Simulation summary

Formula  Case  Functional  Remark  Result
F-covered Si(111) with one adatom bound to each topmost Si  etch step (*Si)3SiF + H2O(g) → (*Si)3Si(OH) + HF(g) (H2O replacing F), computational cell spanning 1.15 nm² in the surface plane  r2SCAN+rVV10  its k-points omit Γ, so the gap may be too wide  vacuum-aligned HOMO level of the starting slab -6.83 eV; LUMO level of the slab before the etch step (E_vac = 0) -5.53 eV; slab HOMO energy vs. vacuum after reaction, with any gas-phase product removed -6.49 eV
SiO2(101) surface in the α-cristobalite phase with a silanol number of 4.9 OH/nm² (single silanols)  etch step (*O)SiF3 + H2S(g) → *OH + SiF3(SH)(g) (H2S breaking the last Si-O back bond; once the site has reacted with 2 HF), computational cell spanning 1.63 nm² in the surface plane  r2SCAN+rVV10  -  vacuum-aligned HOMO level of the starting slab -8.26 eV; LUMO level of the slab before the etch step (E_vac = 0) -1.62 eV; transition-state shift in the cell's outward dipole moment, referenced to the surface before the step -0.17 e Å
NH2/NH-terminated β-Si3N4(0001) (6.0 NH2/nm², 6.0 NH/nm²)  etch step (*N)2(*NH)SiBr + HF(g) → (*N)2SiBrF···*NH2 (HF adding across the Si-N back bond (to *NH)), computational cell spanning 1.50 nm² in the surface plane  r2SCAN+rVV10  -  vacuum-aligned HOMO level of the starting slab -4.57 eV; LUMO level of the slab before the etch step (E_vac = 0) -0.64 eV; transition-state shift in the cell's outward dipole moment, referenced to the surface before the step -0.07 e Å
Ge(111), with one Cl on each top Ge atom  etch step (*Ge)3GeCl + HF(g) → (*Ge)2GeClF + *GeH (HF breaking the Ge-Ge back bond), 1.25 nm² cell  r2SCAN+rVV10  its k-points omit Γ, so the gap may be too wide  vacuum-aligned HOMO level of the starting slab -6.27 eV; LUMO level of the slab before the etch step (E_vac = 0) -4.91 eV
clean (100) surface of Si0.5Ge0.5 with p(2×2) ordering of buckled dimers  cell footprint 1.22 nm²  r2SCAN+rVV10  one random arrangement of the alloy  slab HOMO energy vs. vacuum -5.30 eV; conduction-band edge of the slab with respect to the vacuum level -4.73 eV
clean (1-102) face of α-phase Al2O3  etch step HF(g) → F (on 1 Al) + H (on 1 O) (HF splitting its H-F bond, starting over Al and O), computational cell spanning 1.22 nm² in the surface plane  r2SCAN+rVV10  -  vacuum-aligned HOMO level of the starting slab -6.57 eV; LUMO level of the slab before the etch step (E_vac = 0) -1.81 eV; change in surface-normal dipole per cell with products adsorbed vs. the pre-reaction surface (outward positive) -0.19 e Å
clean (110) InP  reaction H2S(g) → SH* + H* (dissociative adsorption; SH goes to the In atom and H to the P atom) at two bonded surface atoms (bare In and bare P), calculated in a cell of 1.47 square nanometers  r2SCAN+rVV10  its k-points omit Γ, so the gap may be too wide  vacuum-referenced highest occupied level of the unreacted slab -5.61 eV; vacuum-aligned lowest empty level of the slab before the surface reaction -3.66 eV
hydroxylated m-HfO2(-111) (2.3 terminal and 2.3 bridging OH nm⁻²) after exchange of 1.5 OH nm⁻² for F  simulation cell with a 1.31 nm² cross-section parallel to the surface  HSE06//r2SCAN+rVV10  -  highest occupied state of the slab relative to the vacuum level -7.83 eV; E_CBM − E_vac of the slab -1.90 eV